Relaxed structures from a DFT study of the reaction O-H* + O-Mn(EtCp)* → (O)2Mn* + EtCpH (later ligand exchange; following O-H* + Mn(EtCp)2 → O-Mn(EtCp)* + EtCpH; the grafted Mn is bonded to one O and one OH of the surface) on amorphous SiO2 with 4.1 OH per nm²

They can include metastable forms and reference structures, such as a clean host or a free molecule. Learned potentials proposed many of the starting structures, and made any amorphous part.

A slab (H10MnO60Si29, net moment 5 μB), relaxed in r2SCAN+rVV10 with the first 34 atoms held:
100
Lattice="12.0481 0 0 -0.1842 12.0409 0 0 0 27.5" pbc="T T F"
H 6.495 8.504 6
H 1.397 2.37 6.221
H 5.891 4.253 6.189
H 11.44 11.547 6.236
O 0.269 11.59 6.618
O 0.771 2.226 6.933
O 8.161 3.645 7.092
H 10.634 4.226 7.212
Si 6.606 3.958 7.436
Si 6.571 8.685 7.449
Si 0.771 0.764 7.654
O 7.192 10.182 7.744
H 2.94 4.14 7.884
Si 9.444 3.98 8.027
O 5.941 2.668 8.148
O 7.549 7.546 8.092
O 5.076 8.57 8.086
O 2.237 0.405 8.21
O 6.488 5.182 8.481
O 9.145 0.083 8.704
O 11.695 0.874 8.784
O 9.067 5.368 8.81
O 3.884 10.753 8.875
O 9.703 2.679 8.951
Si 7.654 6.183 8.968
Si 7.948 10.878 9
Si 3.326 0.06 9.346
Si 10.2 1.178 9.301
Si 4.285 9.267 9.312
O 8.806 9.659 9.647
O 2.968 8.441 9.835
O 6.863 11.426 10.101
O 5.329 9.28 10.562
O 2.308 11.819 10.685
Si 3.005 4.291 9.331
O 3.004 5.888 9.452
O 4.471 1.163 9.659
Si 5.365 2.515 9.675
O 4.374 3.743 9.988
O 1.791 3.601 10.162
O 7.309 6.462 10.517
Si 2.863 7.017 10.566
O 6.51 2.621 10.836
O 10.327 1.094 10.906
Si 9.213 9.484 11.208
O 1.421 6.79 11.281
O 10.696 10.019 11.479
O 11.711 3.263 11.569
O 4.153 7.013 11.561
Si 1.281 3.305 11.674
O 9.019 7.974 11.72
Si 7.093 11.469 11.706
O 9.008 3.156 11.818
Si 10.426 2.351 11.935
Si 7.669 7.099 11.948
Si 4.969 8.393 11.91
Si 2.021 0.282 12.146
O 7.911 0.846 12.085
Si 7.568 2.422 12.062
O 8.197 10.366 12.101
O 1.953 1.918 12.219
O 0.343 11.793 12.387
O 6.412 7.979 12.509
O 1.674 4.568 12.655
Si 1.179 6.123 12.739
O 5.848 11.211 12.699
O 3.931 9.223 12.828
Si 11.425 10.587 12.805
O 8.009 5.979 13.042
O 11.711 6.161 13.339
O 0.222 9.311 13.335
O 2.784 11.619 13.264
O 10.711 1.809 13.42
O 7.072 2.737 13.575
O 1.953 7.164 13.735
Si 3.374 10.259 13.943
O 10.358 11.213 13.876
H 7.953 10.166 14.273
Si 1.162 8.468 14.351
Si 5.97 11.182 14.355
Si 10.277 0.682 14.488
Si 8.439 5.973 14.6
O 9.702 6.977 14.846
O 6.184 0.65 14.873
O 8.736 0.957 14.86
Si 7.325 1.784 14.923
O 8.974 4.431 14.934
Si 11.256 6.576 14.863
O 2.265 9.51 14.873
O 7.189 10.254 14.85
O 4.585 10.595 14.93
H 9.857 4.354 15.334
O 0.13 7.8 15.42
O 7.219 6.178 15.605
O 11.247 0.915 15.768
O 11.385 5.277 15.853
H 0.195 4.872 15.998
O 7.131 2.599 16.273
Mn 7.08 4.433 16.288
H 11.165 0.32 16.514

A slab (H10MnO60Si29, net moment 5 μB), relaxed in r2SCAN+rVV10 with the first 34 atoms held:
100
Lattice="12.0481 0 0 -0.1842 12.0409 0 0 0 27.5" pbc="T T F"
H 6.495 8.504 6
H 1.397 2.37 6.221
H 5.891 4.253 6.189
H 11.44 11.547 6.236
O 0.269 11.59 6.618
O 0.771 2.226 6.933
O 8.161 3.645 7.092
H 10.634 4.226 7.212
Si 6.606 3.958 7.436
Si 6.571 8.685 7.449
Si 0.771 0.764 7.654
O 7.192 10.182 7.744
H 2.94 4.14 7.884
Si 9.444 3.98 8.027
O 5.941 2.668 8.148
O 7.549 7.546 8.092
O 5.076 8.57 8.086
O 2.237 0.405 8.21
O 6.488 5.182 8.481
O 9.145 0.083 8.704
O 11.695 0.874 8.784
O 9.067 5.368 8.81
O 3.884 10.753 8.875
O 9.703 2.679 8.951
Si 7.654 6.183 8.968
Si 7.948 10.878 9
Si 3.326 0.06 9.346
Si 10.2 1.178 9.301
Si 4.285 9.267 9.312
O 8.806 9.659 9.647
O 2.968 8.441 9.835
O 6.863 11.426 10.101
O 5.329 9.28 10.562
O 2.308 11.819 10.685
Si 3.001 4.29 9.332
O 2.994 5.887 9.459
O 4.472 1.163 9.658
Si 5.364 2.516 9.675
O 4.375 3.745 9.987
O 1.79 3.591 10.159
O 7.29 6.464 10.513
Si 2.85 7.018 10.572
O 6.509 2.619 10.839
O 10.322 1.092 10.905
Si 9.219 9.486 11.208
O 1.416 6.795 11.296
O 10.703 10.007 11.488
O 11.713 3.258 11.572
O 4.15 7.015 11.56
Si 1.284 3.307 11.677
O 9.007 7.974 11.708
Si 7.099 11.468 11.705
O 9.01 3.159 11.813
Si 10.428 2.349 11.937
Si 7.657 7.11 11.933
Si 4.956 8.397 11.906
Si 2.019 0.284 12.146
O 7.908 0.846 12.097
Si 7.573 2.424 12.061
O 8.204 10.369 12.098
O 1.956 1.918 12.219
O 0.342 11.793 12.389
O 6.396 7.972 12.524
O 1.686 4.572 12.645
O 5.856 11.199 12.699
Si 1.181 6.124 12.761
O 3.931 9.226 12.831
Si 11.43 10.583 12.815
O 7.977 5.988 13.04
O 0.237 9.319 13.348
O 2.788 11.623 13.264
O 10.696 1.8 13.419
O 11.721 6.165 13.362
O 7.087 2.746 13.578
O 1.968 7.174 13.738
Si 3.369 10.263 13.947
O 10.349 11.212 13.873
Si 1.169 8.467 14.369
H 8.018 10.24 14.424
Si 5.978 11.166 14.351
Si 10.29 0.673 14.502
Si 8.526 6.035 14.553
O 9.718 7.112 14.73
O 6.226 0.63 14.867
O 8.76 0.994 14.908
Si 7.333 1.796 14.926
Si 11.259 6.59 14.893
O 2.278 9.509 14.884
O 7.157 10.176 14.852
O 4.593 10.586 14.928
O 8.875 4.627 15.189
H 6.644 7.19 15.41
O 0.148 7.805 15.44
O 7.214 6.428 15.563
O 11.272 0.721 15.785
H 10.598 4.771 15.828
O 11.379 5.351 15.916
Mn 7.187 4.453 16.24
H 11.255 1.499 16.344
O 7.068 2.626 16.26

A slab (H10MnO60Si29, net moment 5 μB), relaxed in r2SCAN+rVV10 with the first 34 atoms held:
100
Lattice="12.0481 0 0 -0.1842 12.0409 0 0 0 27.5" pbc="T T F"
H 6.495 8.504 6
H 1.397 2.37 6.221
H 5.891 4.253 6.189
H 11.44 11.547 6.236
O 0.269 11.59 6.618
O 0.771 2.226 6.933
O 8.161 3.645 7.092
H 10.634 4.226 7.212
Si 6.606 3.958 7.436
Si 6.571 8.685 7.449
Si 0.771 0.764 7.654
O 7.192 10.182 7.744
H 2.94 4.14 7.884
Si 9.444 3.98 8.027
O 5.941 2.668 8.148
O 7.549 7.546 8.092
O 5.076 8.57 8.086
O 2.237 0.405 8.21
O 6.488 5.182 8.481
O 9.145 0.083 8.704
O 11.695 0.874 8.784
O 9.067 5.368 8.81
O 3.884 10.753 8.875
O 9.703 2.679 8.951
Si 7.654 6.183 8.968
Si 7.948 10.878 9
Si 3.326 0.06 9.346
Si 10.2 1.178 9.301
Si 4.285 9.267 9.312
O 8.806 9.659 9.647
O 2.968 8.441 9.835
O 6.863 11.426 10.101
O 5.329 9.28 10.562
O 2.308 11.819 10.685
Si 3.018 4.283 9.326
O 3.019 5.88 9.446
O 4.472 1.162 9.66
Si 5.368 2.511 9.668
O 4.386 3.742 9.993
O 1.808 3.559 10.132
O 7.334 6.392 10.55
Si 2.862 7.011 10.555
O 6.536 2.62 10.801
O 10.334 1.085 10.905
O 1.411 6.767 11.245
Si 9.207 9.493 11.206
O 10.68 10.043 11.498
O 11.747 3.243 11.563
O 4.149 7.013 11.557
O 9.046 7.959 11.622
Si 1.318 3.278 11.654
Si 7.087 11.469 11.718
O 9.043 3.163 11.782
Si 10.454 2.346 11.924
Si 7.711 7.104 11.948
Si 4.975 8.386 11.908
Si 7.601 2.433 12.013
Si 2.008 0.26 12.145
O 7.913 0.853 12.091
O 8.167 10.344 12.095
O 1.973 1.895 12.222
O 0.324 11.793 12.385
O 6.426 7.969 12.487
O 1.746 4.547 12.603
Si 1.181 6.078 12.696
O 5.835 11.258 12.721
Si 11.395 10.605 12.831
O 3.971 9.202 12.871
O 8.115 6.17 13.206
O 11.713 6.023 13.291
O 2.739 11.564 13.26
O 10.709 1.824 13.423
O 0.142 9.321 13.413
O 7.111 2.827 13.514
O 1.907 7.154 13.687
O 10.344 11.258 13.898
Si 3.341 10.224 13.963
Si 1.092 8.41 14.362
Si 5.913 11.296 14.381
Si 10.24 0.715 14.505
O 8.728 8.389 14.522
H 7.554 9.707 14.628
Si 8.497 6.773 14.684
O 6.13 0.79 14.864
O 8.713 1.06 14.873
Si 7.311 1.885 14.869
Si 11.478 6.2 14.914
O 2.235 9.436 14.87
O 4.527 10.678 14.938
H 9.459 8.795 14.998
O 7.187 10.538 14.973
O 9.897 6.116 15.194
O 0.053 7.653 15.377
H 0.03 4.142 15.585
O 7.34 6.419 15.722
O 11.168 0.9 15.825
O 0.223 5.067 15.753
Mn 6.984 4.648 16.043
O 7.194 2.836 16.143
H 10.718 0.977 16.667

A slab (H10MnO60Si29, net moment 5 μB), relaxed in r2SCAN+rVV10 with the first 34 atoms held:
100
Lattice="12.0481 0 0 -0.1842 12.0409 0 0 0 27.5" pbc="T T F"
H 6.495 8.504 6
H 1.397 2.37 6.221
H 5.891 4.253 6.189
H 11.44 11.547 6.236
O 0.269 11.59 6.618
O 0.771 2.226 6.933
O 8.161 3.645 7.092
H 10.634 4.226 7.212
Si 6.606 3.958 7.436
Si 6.571 8.685 7.449
Si 0.771 0.764 7.654
O 7.192 10.182 7.744
H 2.94 4.14 7.884
Si 9.444 3.98 8.027
O 5.941 2.668 8.148
O 7.549 7.546 8.092
O 5.076 8.57 8.086
O 2.237 0.405 8.21
O 6.488 5.182 8.481
O 9.145 0.083 8.704
O 11.695 0.874 8.784
O 9.067 5.368 8.81
O 3.884 10.753 8.875
O 9.703 2.679 8.951
Si 7.654 6.183 8.968
Si 7.948 10.878 9
Si 3.326 0.06 9.346
Si 10.2 1.178 9.301
Si 4.285 9.267 9.312
O 8.806 9.659 9.647
O 2.968 8.441 9.835
O 6.863 11.426 10.101
O 5.329 9.28 10.562
O 2.308 11.819 10.685
Si 3.016 4.286 9.324
O 3.012 5.883 9.444
O 4.47 1.164 9.66
Si 5.363 2.514 9.667
O 4.386 3.748 9.99
O 1.813 3.554 10.131
O 7.327 6.386 10.547
Si 2.856 7.012 10.556
O 6.52 2.619 10.814
O 10.346 1.096 10.906
O 1.408 6.767 11.247
Si 9.195 9.484 11.213
O 10.665 10.037 11.52
O 11.751 3.26 11.557
O 4.143 7.013 11.558
O 9.036 7.949 11.614
O 9.038 3.19 11.72
Si 1.323 3.284 11.654
Si 7.093 11.48 11.711
Si 10.446 2.38 11.896
Si 4.979 8.378 11.905
Si 7.617 2.441 11.994
Si 7.709 7.083 11.954
Si 2 0.258 12.143
O 7.938 0.861 12.069
O 8.154 10.345 12.1
O 1.964 1.893 12.224
O 0.316 11.79 12.383
O 6.424 7.96 12.484
O 1.754 4.549 12.602
Si 1.186 6.08 12.703
O 5.833 11.315 12.72
Si 11.405 10.585 12.842
O 3.989 9.211 12.872
O 8.101 6.135 13.199
O 11.723 6.036 13.299
O 2.732 11.561 13.26
O 10.642 1.888 13.416
O 0.184 9.319 13.403
O 7.193 2.816 13.521
O 1.932 7.153 13.683
O 10.379 11.267 13.923
Si 3.337 10.219 13.958
Si 1.108 8.397 14.368
Si 5.875 11.354 14.37
Si 10.289 0.737 14.48
O 8.739 8.39 14.524
H 8.01 9.031 14.61
Si 8.465 6.812 14.669
O 6.141 0.836 14.875
O 8.714 0.908 14.856
Si 7.379 1.877 14.87
Si 11.453 6.22 14.921
O 2.251 9.429 14.881
O 4.526 10.695 14.933
O 7.129 10.494 14.955
H 7.922 11.038 15.062
O 9.871 6.14 15.163
O 0.085 7.645 15.388
H 11.926 4.158 15.683
O 7.319 6.412 15.717
O 11.232 1.058 15.759
O 0.168 5.07 15.768
O 7.358 2.817 16.149
Mn 7.115 4.636 16.087
H 11.324 0.405 16.453
